Calculated properties

bismuth tellurium chloride in P63mc; r²SCAN+rVV10 shifted to the HSE06 gap; n(E ⊥ c) at 589 nm: 3.67; index of refraction for c-polarized light (589 nm): 3.14
C4H16B2N2 in P-1; r²SCAN+rVV10 shifted to the HSE06 gap; refractive index for 589 nm light polarised at an angle of 5° to the b-axis: 1.57; refractive index n for 589 nm light polarised at 7° to the c axis: 1.58; principal refractive index at 589 nm (axis close to the bc-plane normal): 1.58
Bi2ScO4I in P4/mmm; r²SCAN shifted to the HSE06 gap with spin–orbit coupling; n(E ⊥ c) at 589 nm: 2.79; index of refraction for c-polarized light (589 nm): 2.70
ordered Mg0.5Zn0.5TiO3 in C2/c; r²SCAN shifted to the HSE06 gap; refractive index n for 589 nm light polarised at 35° to the c axis: 1.96; real part of the refractive index for E ∥ b at 589 nm: 2.03; principal refractive index at 589 nm (46° from a): 2.09
Ca3Si4P6 in P21/m; r²SCAN shifted to the HSE06 gap; refractive index n for 589 nm light polarised normal to (001): 3.37; real part of the refractive index for E ∥ b at 589 nm: 3.53; a-axis refractive index at 589 nm: 3.66
NaAgPuS3 in P21/m; r²SCAN shifted to the HSE06 gap; principal refractive index at 589 nm (axis close to the bc-plane normal): 2.30; refractive index n for 589 nm light polarised at 5° to the c axis: 2.46; real part of the refractive index for E ∥ b at 589 nm: 2.62
vanadium dioxide fluoride in P31; r²SCAN shifted to the HSE06 gap; n(E ⊥ c) at 589 nm: 2.26; index of refraction for c-polarized light (589 nm): 2.49
BiScIn2O6 in R3; r²SCAN shifted to the HSE06 gap; n(E ⊥ c) at 589 nm: 2.29; index of refraction for c-polarized light (589 nm): 2.23
SrC2O2N2 in R3c; r²SCAN shifted to the HSE06 gap; n(E ⊥ c) at 589 nm: 1.93; index of refraction for c-polarized light (589 nm): 1.57
Rb3Nb2Br9 in P63/mmc; r²SCAN+rVV10 shifted to the HSE06 gap; n(E ⊥ c) at 589 nm: 1.97; index of refraction for c-polarized light (589 nm): 1.83
Pb4IF7 in Cmcm; r²SCAN shifted to the HSE06 gap; a-axis refractive index at 589 nm: 2.09; real part of the refractive index for E ∥ b at 589 nm: 2.04; index of refraction for c-polarized light (589 nm): 2.10
PbGaSbO6 in P-31c; r²SCAN shifted to the HSE06 gap; n(E ⊥ c) at 589 nm: 2.40; index of refraction for c-polarized light (589 nm): 2.22
C16H16O5S in P-1; r²SCAN+rVV10 shifted to the HSE06 gap; refractive index n for 589 nm light polarised at 50° to the c axis: 1.67; principal refractive index at 589 nm (25° from a): 1.83; refractive index n for 589 nm light polarised at 45° to the c axis: 1.90
C9H21P in P-1; r²SCAN+rVV10 shifted to the HSE06 gap; principal refractive index at 589 nm (29° from a): 1.63; refractive index for 589 nm light polarised at an angle of 13° to the b-axis: 1.66; refractive index n for 589 nm light polarised at 31° to the c axis: 1.66
Li4MnPtO6 in C2; r²SCAN+U shifted to the HSE06 gap; refractive index n for 589 nm light polarised normal to (001): 2.22; real part of the refractive index for E ∥ b at 589 nm: 2.40; a-axis refractive index at 589 nm: 2.42
Tl2TbDySe4 in P2/m; r²SCAN+rVV10 shifted to the HSE06 gap; real part of the refractive index for E ∥ b at 589 nm: 2.94; a-axis refractive index at 589 nm: 2.94; refractive index n for 589 nm light polarised normal to (001): 3.06